With PBEsol on rescaled r2SCAN geometries, we obtain for cleavage fracture on (101̄1) planes in hafnium (Hf) [P6₃/mmc, hexagonal] (interlayer spacing 2.02 Å at the cleavage plane) (remark: not checked against measurements; may be of another magnetic state) a relaxed work of separation W_sep in the 1×1 surface cell (both surfaces combined) of 3.91 J m-2, an unrelaxed cleavage energy (total for both faces) of 4.04 J m-2 and a critical stress σc for rigid cleavage, estimated at the r²SCAN peak-stress opening of 17.2 GPa.
With r2SCAN, we obtain for cleavage on the (111) plane of InAs [F-43m] (with a stepped cut in a cell of 8.64 × 8.64 Å at 60°) (remark: not checked against measurements; may depend on the slab's thickness) a Griffith work of fracture after relaxation (both fracture surfaces together, lowest-energy structure identified by r2SCAN) of 1.399 J m-2.
With PBEsol on rescaled r2SCAN geometries, we obtain for cleavage fracture on (011) planes in Cu₃Sn [Pmmn, orthorhombic] (D0a, axes b < c < a, Cu/Cu terminated cleavage, interplanar distance at the cut 0.61 Å) (remark: not checked against measurements) a relaxed work of separation W_sep in the 1×1 surface cell (both surfaces combined) of 2.55 J m-2, an unrelaxed cleavage energy (total for both faces) of 2.95 J m-2 and a critical stress σc for rigid cleavage, estimated at the r²SCAN peak-stress opening of 18.0 GPa.
Calculations on cleavage fracture on (111) planes in CuBe [Pm3̄m, cubic] (stepped cut, 3.78 × 6.54 Å cell) with r2SCAN (remark: not checked against measurements) yield a Griffith work of fracture after relaxation (both fracture surfaces together, lowest-energy structure identified by r2SCAN) of 4.49 J m-2.
With r2SCAN+rVV10 on r2SCAN geometries, we obtain for cleavage fracture on (100) planes in copper dialuminide (CuAl₂) [I4/mcm, tetragonal] (C16 structure, cut through one atomic plane with its atoms split between the two sides, Al-terminated on both sides) (remark: not checked against measurements) a relaxed work of separation W_sep in the 1×1 surface cell (both surfaces combined) of 3.32 J m-2.
With PBEsol on rescaled r2SCAN geometries, we obtain for brittle cleavage along a (100) sheet of Ag solutes occupying Cu lattice sites in copper (Cu) [Fm3̄m, cubic] (silver sheet concentration 3.92/nm², equivalent to 1 in every 4 primitive planar cells, neutral supercell, split at an interlayer distance of 1.79 Å) (remark: not checked against measurements) an ideal work of separation to form two relaxed surfaces of 3.25 J m-2.
With r2SCAN, we obtain for cleavage on the (11-20) plane of Mg [P63/mmc] (cut between atomic planes 1.59 Å apart) (remark: not checked against measurements) a relaxed work of separation W_sep in the 1×1 surface cell (both surfaces combined) of 1.676 J m-2, an unrelaxed cleavage energy (total for both faces) of 1.697 J m-2, a critical cleavage stress σc for rigid separation of 8.44 GPa, a displacement jump at peak traction of 0.8 Å and an unrelaxed work of separation per bond broken of 0.25 eV.
Calculations on cleavage fracture on (111) planes in hafnium nitride (HfN) [Fm3̄m, cubic] (stepped cut, 3.20 × 5.54 Å cell) with PBEsol on rescaled r2SCAN geometries (remark: not checked against measurements; may be of another magnetic state) yield a Griffith work of fracture after relaxation (both fracture surfaces together, lowest-energy structure identified by r2SCAN) of 5.68 J m-2.
With r2SCAN+rVV10 on r2SCAN geometries, we obtain for brittle cleavage along a (111) sheet of Bi solutes occupying Ir lattice sites in iridium (Ir) [Fm3̄m, cubic] (bismuth sheet concentration 3.91/nm², equivalent to 1 in every 4 primitive planar cells, neutral supercell, split at an interlayer distance of 2.22 Å) (remark: not checked against measurements) an ideal work of separation to form two relaxed surfaces of 3.63 J m-2.
Calculations on cleavage fracture on (011̄2) planes in cobalt (Co) [P6₃/mmc, hexagonal] (interlayer spacing 0.97 Å at the cleavage plane) with PBEsol (remark: not checked against measurements) yield a relaxed work of separation W_sep in the 1×1 surface cell (both surfaces combined) of 6.01 J m-2, an unrelaxed cleavage energy (total for both faces) of 6.16 J m-2, a critical cleavage stress σc for rigid separation of 37.7 GPa, a displacement jump at peak traction of 0.6 Å and an unrelaxed work of separation per bond broken of 0.55 eV.
With PBEsol on rescaled r2SCAN geometries, we obtain for cleavage fracture on (101̄0) planes in molybdenum monocarbide (MoC) [P6̄m2, hexagonal] (structure type WC, stepped cleavage surfaces, lateral cell size 5.64 × 5.82 Å) (remark: not checked against measurements) a Griffith work of fracture after relaxation (both fracture surfaces together, lowest-energy structure identified by r2SCAN) of 6.43 J m-2.